Calculated properties

According to r2SCAN on HSE06 geometries, an yttrium atom occupying a hafnium lattice site in monoclinic hafnium(IV) oxide (#14) (charge +1, spin 1, about C1 symmetry, nucleus: O with 2 Hf at 2.14 to 2.17 Å and 1 Y at 2.36 Å, with the most spin) (remark: a lower, rearranged state exists; in a test radical the isotropic part was over 25% off the all-electron value) has an isotropic ¹⁷O hyperfine coupling a of -40.4 MHz and an axial ¹⁷O hyperfine coupling b (A∥ = a + 2b) of -51.5 MHz.